Q: What does r²SCAN give for a free-standing 1.15 nm diameter [100] nanowire of OsSi (Pm-3m) (24 atoms per repeat, as Os12Si12) (remark: magnetic here, unlike the bulk, perhaps spuriously; another spin state competes; another spin state is nearly tied, and may conduct very differently)?
A: The DOS at E_F is 0.550 states/(eV atom).

Task: estimate the LDA on PBEsol geometries result for randomly distributed substitutional Co on Si sites in cubic CoSi2 (Fm-3m) (defect concentration 18% on the Si sublattice, 12.1 per 100 sites overall, FM starting configuration).
Answer: DOS at E_F 0.65 states/(eV atom)

Task: estimate the r²SCAN result for a freestanding (010) thin film (t = 3.22 nm) of orthorhombic ZrSi2 (Cmcm) (21-atomic-layer slab, Si-terminated on both sides, unrelaxed spacing of 2.14 Å to the subsurface Zr layer).
Answer: DOS at E_F 0.309 states/(eV atom)

Q: What does PBEsol on rescaled r²SCAN geometries give for a free-standing 0.64 nm thick (110) film of HfN (Fm-3m) (4 atomic layers) (remark: functionals differ widely on its moments; a lower magnetic state may have been missed)?
A: The DOS at E_F is 0.476 states/(eV atom).